## monoclinic SnSiS₂Se₂ [No. 6], 2D sheet, 1L
revPBE+D3(BJ) results
remark: doubtful: it includes the strain energy of another functional's geometry
E_form: -0.35 eV/atom